Formula, Functional, Photon energy at which the absorption coefficient reaches 1 μm⁻¹ [eV]
chalcopyrite CdSnP₂, "r2SCAN with independent particles and HSE06's gap, where absorption reaches 1 per μm", 1.33